PBE+D3(BJ) gives α-LiGaO2 (space group R-3m) a lowest optical phonon at the zone centre (negative if imaginary) of 218.7 cm⁻¹.
DFT-PBEsol predicts that cubic Ba₂CaTeO₆ (space group #225) has a formation energy of -2.50 eV per atom.